First-principles data

Q: What does r2SCAN+rVV10 give for HfO₂ (010) (Pbca) on a Sc₄C₃ (100) substrate?
A: The shortest interatomic distance across the interface is 1.98 angstrom.

Q: What does HSE06 give for S in place of Ge at the interface of TiGe2(010) on Ge(001) (1.24×10¹⁴ per cm²) (remark: the contact is strongly strained; the reference site may not be converged; an idealized interface; the same calculation in r2SCAN failed its lab check)?
A: The segregation energy relative to bulk germanium is -3.28 eV, the ΔE_seg (TiGe₂ bulk → interface) is -1.29 eV and the impurity energy in bulk TiGe₂ relative to bulk germanium is -1.99 eV.

Q: What does r2SCAN give for an Y₂Au contact to F-terminated diamond (100)?
A: The energy per unit interface area is -3.15 J m⁻².

Task: estimate the HSE06 + SOC result for the AlAs/AlGaAs (37.5% Al) interface, pseudomorphic on Al₀.₉₃₇₅Ga₀.₀₆₂₅As(001).
Answer: barrier height for electrons going from AlAs to Al₀.₃₇₅Ga₀.₆₂₅As 0.172 eV, barrier height for holes going from AlAs to Al₀.₃₇₅Ga₀.₆₂₅As -0.378 eV, calculated energy gap of AlAs 1.992 eV and calculated energy gap of Al₀.₃₇₅Ga₀.₆₂₅As 1.786 eV

Q: What does r2SCAN+rVV10 give for the Ta (111)–1L h-BN interface?
A: The work of adhesion W_adh for rigid separation is 0.488 J m⁻², the interlayer spacing at the contact is 2.863 angstrom, the work function Φ of the contact is 3.929 eV and the change in E_vac after adding the 2D layer is -1.326 eV.

Q: What does r2SCAN give for the a-Be₀.₆Tb₀.₄O₁.₂/GaN heterojunction (remark: a learned potential made the glass)?
A: The density of the insulating layer is 5.915 g cm⁻³ and the high-frequency dielectric constant of the insulator is 3.396.

Task: estimate the r2SCAN+rVV10 result for CrB (010) on an AcBr₃ (10-11) substrate.
Answer: shortest interatomic distance across the interface 2.48 angstrom and dipole potential step across the interface -0.17 eV

Q: What does r2SCAN with HSE06 band edges give for an AuCu contact to 6H-SiC (000-1) (remark: this method failed its lab check)?
A: The n-type barrier height is 0.94 eV and the p-type barrier height is 1.97 eV.

Task: estimate the r2SCAN+rVV10 result for Fd-3m Gd2Ti2O7(110) on Fd-3m Bi2Sn2O7(110).
Answer: work of separation 2.52 J m⁻², shortest interatomic distance across the interface 1.96 angstrom and dipole potential step across the interface -0.67 eV

Task: estimate the r2SCAN+rVV10 with HSE06 band edges result for CdZnTe₂ (100) [zincblende (110)] with a MnSe (100) overlayer.
Answer: barrier height for holes going from MnSe to CdZnTe₂ 0.24 eV and barrier height for electrons going from CdZnTe₂ to MnSe 0.91 eV

Q: What does r2SCAN+rVV10 give for a vertical Mo₀.₅W₀.₅Se₂/CdI₂ heterostructure of monolayers?
A: The areal binding energy is 12.67 meV Å⁻², the d_int is 3.703 angstrom and the interlayer dipole step is 0.061 eV.

Q: What does r2SCAN give for Ta₃W deposited on a-ZrO₂ (remark: a learned potential made the glass; this method failed a lab check: effective work function on HfO₂)?
A: The Φm,eff is 3.911 eV.